DFT results

We ran transition-state theory on r²SCAN+rVV10 on the reaction Rh(acac)3 → C15H20O6Rh* + H* (by C-H scission; Rh(acac)3 = tris(acetylacetonato)rhodium) at a full inhibitor layer of aniline (bound by aniline → C6H6N* + ½ H2; 1.9 per nm²), less one molecule per cell, on clean Ru(0001) surface (1.57 nm² supercell, gas pressure 10 Pa) (remark: not checked against measurements; with estimated vibrations) and found that its k$_B$ T² d ln k/dT for the reaction from the adsorbed state at 250 °C is 0.25 eV, its log10 A (s⁻¹), reaction from the adsorbed state, 250 °C is 13.1, its log10 of the first-order rate constant for reaction of the adsorbed species, in s⁻¹, at 250 °C is 10.6, its log10 of the reverse rate constant in s⁻¹ at 250 °C is 7.0 and its log10 of the reaction probability per impingement at T = 250 °C is 0.0.

When the reaction O-H* + RuCp2 → O-Ru(C5H5)* + CpH (RuCp2 = bis(cyclopentadienyl)ruthenium) on dehydrated surface of amorphous SiO$_2$ bearing strained, exposed Si centers and 1.4 free OH groups per square nanometer (1.45 nm² supercell, gas pressure 10 Pa) is calculated with transition-state theory on r²SCAN+rVV10 (remark: this method missed its lab check on sticking probabilities; one patch of a glass that a learned potential made; the slab has a lower form), the k$_B$ T² d ln k/dT for the reaction from the adsorbed state at 250 °C is 1.96 eV, the log10 A (s⁻¹), reaction from the adsorbed state, 250 °C is 12.1, the log10 of the first-order rate constant for reaction of the adsorbed species, in s⁻¹, at 250 °C is -6.7, the log10 of the reverse rate constant in s⁻¹ at 250 °C is 6.3 and the log10 of the reaction probability per impingement at T = 250 °C is -18.7.

When the reaction Hf(MeCp)2Me(OMe) → Hf(MeCp)2(OMe)* + Me* (Hf(MeCp)2Me(OMe) = methoxo(methyl)bis(methylcyclopentadienyl)hafnium) at a full inhibitor layer of aniline (bound by aniline → C6H6N* + ½ H2; 2.7 per nm²), less one molecule per cell, on clean W(110) surface (1.48 nm² supercell, gas pressure 10 Pa) is calculated with transition-state theory on r²SCAN+rVV10 (remark: not checked against measurements; a lower path may exist; an unconfirmed saddle; with estimated vibrations), the k$_B$ T² d ln k/dT for the reaction from the adsorbed state at 250 °C is 0.82 eV, the log10 A (s⁻¹), reaction from the adsorbed state, 250 °C is 9.7, the log10 of the first-order rate constant for reaction of the adsorbed species, in s⁻¹, at 250 °C is 1.8 and the log10 of the gross forward rate per site in s⁻¹ at 250 °C, not corrected for the reverse reaction is -2.1.

We ran transition-state theory on r²SCAN+rVV10 on the reaction Mo(cht)(CO)2* + H2 → MoH(CO)2(cht·H)* (and then MoC9H10O2 leaves to the gas) on Si(100)-(2×1), with one H on each dimer atom, carrying the product of Mo(cht)(CO)3 → Mo(cht)(CO)2* + CO (1.18 nm² cell, gas at 10 Pa) (remark: not checked against measurements; with estimated vibrations) and found that its k$_B$ T² d ln k/dT for the reaction from the adsorbed state at 250 °C is 1.13 eV, its log10 A (s⁻¹), reaction from the adsorbed state, 250 °C is 11.0, its log10 of the first-order rate constant for reaction of the adsorbed species, in s⁻¹, at 250 °C is 0.1, its log10 of the reverse rate constant in s⁻¹ at 250 °C is 9.0 and its log10 of the reaction probability per impingement at T = 250 °C is -12.4.

We ran transition-state theory on r²SCAN+rVV10 on the reaction O-H* + Hf(NMe2)4 → O-Hf(NMe2)3* + HNMe2 (Hf(NMe2)4 = tetrakis(dimethylamido)hafnium) at a full inhibitor layer of butyl(dimethylamino)dimethylsilane (bound by SiMe2(nBu)(NMe2) + H* → SiC6H15* + C2H7N; 2.5 per nm²), less one molecule per cell, on a-HfO$_2$ slab with 6.7 surface OH per nm² (1.19 nm² supercell, gas pressure 10 Pa) (remark: not checked against measurements; one patch of a glass that a learned potential made; with estimated vibrations) and found that its k$_B$ T² d ln k/dT for the reaction from the adsorbed state at 250 °C is 0.03 eV, its log10 A (s⁻¹), reaction from the adsorbed state, 250 °C is 13.1, its log10 of the first-order rate constant for reaction of the adsorbed species, in s⁻¹, at 250 °C is 12.8, its log10 of the reverse rate constant in s⁻¹ at 250 °C is 7.5 and its log10 of the reaction probability per impingement at T = 250 °C is -4.9.

We ran transition-state theory on rev-vdW-DF2//r²SCAN+rVV10 on the reaction [C4H9S]* + InCp → C5H5* + [C4H9S]In (InCp = (cyclopentadienyl)indium) at a full inhibitor layer of butanethiol (bound by BuSH → C4H9S* + ½ H2; 5.6 per nm²) on bare TiN(100) slab (1.78 nm² supercell, gas pressure 10 Pa) (remark: not checked against measurements; from a constrained structure, not a true saddle; the reference layer relaxed to a lower form; with estimated vibrations) and found that its k$_B$ T² d ln k/dT for the reaction from the adsorbed state at 250 °C is 3.71 eV, its log10 of the first-order rate constant for reaction of the adsorbed species, in s⁻¹, at 250 °C is -23.2 and its log10 of the reaction probability per impingement at T = 250 °C is -38.1.

We ran transition-state theory on r²SCAN+rVV10 on the reaction Hf(NMe2)4 → C8H23HfN4* + H* (by C-H scission; Hf(NMe2)4 = tetrakis(dimethylamido)hafnium) on clean TiSi$_2$(001) with the C54 structure (1.57 nm² supercell, gas pressure 10 Pa) (remark: this method missed its lab check on sticking probabilities; the slab has a lower form) and found that its k$_B$ T² d ln k/dT for the reaction from the adsorbed state at 250 °C is 0.85 eV, its log10 of the first-order rate constant for reaction of the adsorbed species, in s⁻¹, at 250 °C is 4.4 and its log10 of the reverse rate constant in s⁻¹ at 250 °C is 11.7.

We ran transition-state theory on r²SCAN+rVV10 on the reaction [C6H6N]* + Si2Cl6 → Cl* + [C6H6N]Si(SiCl3)Cl2 at a full inhibitor layer of aniline (bound by aniline → C6H6N* + ½ H2; 5.4 per nm²) on clean Cu(111) surface (1.48 nm² supercell, gas pressure 10 Pa) (remark: not checked against measurements; a higher saddle may lie on the way; a surface atom is drawn up, over an unknown barrier; an inhibitor lifts off the surface, over an unknown barrier; an unconfirmed saddle; with estimated vibrations) and found that its k$_B$ T² d ln k/dT for the reaction from the adsorbed state at 400 °C is 1.96 eV, its log10 A (s⁻¹), reaction from the adsorbed state, 400 °C is 13.0, its log10 of the first-order rate constant for reaction of the adsorbed species, in s⁻¹, at 400 °C is -1.6, its log10 of the reverse rate constant in s⁻¹ at 400 °C is 1.2 and its log10 of the reaction probability per impingement at T = 400 °C is -17.1.

We ran transition-state theory on optB88-vdW//r²SCAN+rVV10 on the reaction O-H* + Ru(tmm)(CO)3 → O-Ru(CO)3(tmm·H)* (Ru(tmm)(CO)3 = tricarbonyl(trimethylenemethane)ruthenium) at a full inhibitor layer of 3-hexyne (bound by hexyne + H* → C6H11*; 2.8 per nm²) on OH-terminated wz-CoO(0001), 5.7 bridge-bonded OH per nm², a model for cobalt's native oxide (1.40 nm² supercell, gas pressure 10 Pa) (remark: not checked against measurements; from a constrained structure, not a true saddle; this method nearly closes the oxide's gap; with estimated vibrations) and found that its k$_B$ T² d ln k/dT for the reaction from the adsorbed state at 250 °C is 3.58 eV, its log10 of the first-order rate constant for reaction of the adsorbed species, in s⁻¹, at 250 °C is -21.5 and its log10 of the reaction probability per impingement at T = 250 °C is -35.2.

We ran transition-state theory on optB88-vdW//r²SCAN+rVV10 on the reaction [C8H19O3P]* + Mo(CO)6 → [C8H19O3P]Mo(CO)5* + CO at a full inhibitor layer of octylphosphonic acid (bound by OctPO3H2 → OctPO3H2*; 4.5 per nm²) on amorphous Al2O3 with 7.2 OH per nm² (1.11 nm² cell, gas at 10 Pa) (remark: not checked against measurements; from a constrained structure, not a true saddle; one patch of a glass that a learned potential made; the reference layer relaxed to a lower form; the slab has a lower form; with estimated vibrations) and found that its k$_B$ T² d ln k/dT for the reaction from the adsorbed state at 250 °C is 5.31 eV, its log10 of the first-order rate constant for reaction of the adsorbed species, in s⁻¹, at 250 °C is -38.9 and its log10 of the reaction probability per impingement at T = 250 °C is -49.8.

When the reaction C8H10N* + H2 → PhNMe2 + H* at a full inhibitor layer of N,N-dimethylaniline (bound by PhNMe2 → C8H10N* + ½ H2; 2.0 per nm²) on clean Mo(110) surface (1.54 nm² supercell, gas pressure 10 Pa) is calculated with transition-state theory on r²SCAN+rVV10 (remark: this method missed its lab check on layers' densities and losses), the k$_B$ T² d ln k/dT for the reaction from the adsorbed state at 250 °C is 0.42 eV, the log10 A (s⁻¹), reaction from the adsorbed state, 250 °C is 9.8, the log10 of the first-order rate constant for reaction of the adsorbed species, in s⁻¹, at 250 °C is 5.7, the log10 of the reverse rate constant in s⁻¹ at 250 °C is 5.5, the E$_a$ for desorption of the gaseous product (Arrhenius, 250 °C) is 2.83 eV and the log10 A (s⁻¹) for desorption of the gaseous product at 250 °C is 20.2.

We ran transition-state theory on rev-vdW-DF2//r²SCAN+rVV10 on the reaction MoF5* + H2 → MoHF4* + HF on disordered RuO2 layer on Ru(0001), with 3.8 OH per nm² (a model of ruthenium's native oxide), carrying the product of O-H* + MoF6 → O-MoF5* + HF (1.57 nm² supercell, gas pressure 10 Pa) (remark: not checked against measurements; its electronic state is in doubt; one patch of a glass that a learned potential made; the precursor's own reaction is doubtful) and found that its k$_B$ T² d ln k/dT for the reaction from the adsorbed state at 250 °C is 1.21 eV, its log10 of the first-order rate constant for reaction of the adsorbed species, in s⁻¹, at 250 °C is -0.6 and its log10 of the reaction probability per impingement at T = 250 °C is -14.0.

When the reaction O-H* + Ru(tmm)(CO)3 → O-Ru(CO)3(tmm·H)* (Ru(tmm)(CO)3 = tricarbonyl(trimethylenemethane)ruthenium) on Si$_{0.5}$Ge$_{0.5}$(100) whose mixed Si-Ge dimers bear OH on Si and H on Ge, on alternating sides of the row (1.22 nm² supercell, gas pressure 10 Pa) is calculated with transition-state theory on HSE06-D3(BJ)//r²SCAN+rVV10 (remark: r2SCAN+rVV10 missed its lab check on sticking probabilities; a lower path may exist; one random arrangement of the alloy; the saddle covers only part of the step; the saddle may be that of another motion), the k$_B$ T² d ln k/dT for the reaction from the adsorbed state at 250 °C is 1.05 eV, the log10 of the first-order rate constant for reaction of the adsorbed species, in s⁻¹, at 250 °C is 1.9, the log10 of the reverse rate constant in s⁻¹ at 250 °C is 2.9 and the log10 of the gross forward rate per site in s⁻¹ at 250 °C, not corrected for the reverse reaction is -6.1.

We ran transition-state theory on ωB97M-V//r²SCAN+rVV10 on the reaction [C8H18O3P]* + Mo(CO)6 → [C8H18O3P]Mo(CO)5* + CO at a full inhibitor layer of octylphosphonic acid (bound by OctPO3H2 + NH2* → PC8H18O3* + NH3; 4.3 per nm²) on amorphous Si3N4 with 4.3 NH2 and 4.3 NH per nm² (1.16 nm² cell, gas at 10 Pa) (remark: not checked against measurements; from a constrained structure, not a true saddle; its edge-sharing tetrahedra may be unusually reactive; one patch of a glass that a learned potential made; the slab has a lower form; with estimated vibrations) and found that its k$_B$ T² d ln k/dT for the reaction from the adsorbed state at 250 °C is 4.31 eV, its log10 of the first-order rate constant for reaction of the adsorbed species, in s⁻¹, at 250 °C is -29.3 and its log10 of the reaction probability per impingement at T = 250 °C is -41.6.

We ran transition-state theory on rev-vdW-DF2//r²SCAN+rVV10 on the reaction O-H* + HfCl4 → O-HfCl3* + HCl at a full inhibitor layer of 3-hexyne (bound by hexyne + H* → C6H11*; 2.7 per nm²) on amorphous WO$_3$ with an OH density of 4.1 nm⁻², as a model of native W oxide (1.46 nm² supercell, gas pressure 10 Pa) (remark: not checked against measurements; from a constrained structure, not a true saddle; one patch of a glass that a learned potential made; the products lie above the transition state; with estimated vibrations) and found that its k$_B$ T² d ln k/dT for the reaction from the adsorbed state at 250 °C is 1.09 eV, its log10 of the first-order rate constant for reaction of the adsorbed species, in s⁻¹, at 250 °C is 2.6 and its log10 of the reaction probability per impingement at T = 250 °C is -11.9.

When the reaction Ru(EtCp)2 → C14H17Ru* + H* (by C-H scission; Ru(EtCp)2 = bis(ethylcyclopentadienyl)ruthenium) at a full inhibitor layer of aniline (bound by aniline → C6H6N* + ½ H2; 3.0 per nm²), less one molecule per cell, on clean Rh(111) surface (0.99 nm² supercell, gas pressure 10 Pa) is calculated with transition-state theory on r²SCAN+rVV10 (remark: not checked against measurements; r2SCAN+rVV10's magnetism here may be an artefact; with estimated vibrations), the k$_B$ T² d ln k/dT for the reaction from the adsorbed state at 250 °C is 0.21 eV, the log10 A (s⁻¹), reaction from the adsorbed state, 250 °C is 13.0, the log10 of the first-order rate constant for reaction of the adsorbed species, in s⁻¹, at 250 °C is 11.0, the log10 of the reverse rate constant in s⁻¹ at 250 °C is 7.4 and the log10 of the reaction probability per impingement at T = 250 °C is 0.0.

We ran transition-state theory on rev-vdW-DF2//r²SCAN+rVV10 on the reaction Ru(dmbd)(CO)3 → Ru(dmbd)(CO)2* + CO (Ru(dmbd)(CO)3 = tricarbonyl(2,3-dimethylbutadiene)ruthenium) on hydroxylated w-ZnO(0001) with 5.6 bridging OH nm⁻² (1.08 nm² supercell, gas pressure 10 Pa) (remark: this method missed its lab check on sticking probabilities; a lower, reacted state exists; the polar slab has an unscreened field) and found that its k$_B$ T² d ln k/dT for the reaction from the adsorbed state at 250 °C is 1.32 eV, its log10 of the first-order rate constant for reaction of the adsorbed species, in s⁻¹, at 250 °C is -0.5, its log10 of the reverse rate constant in s⁻¹ at 250 °C is 8.3 and its log10 of the reaction probability per impingement at T = 250 °C is -13.6.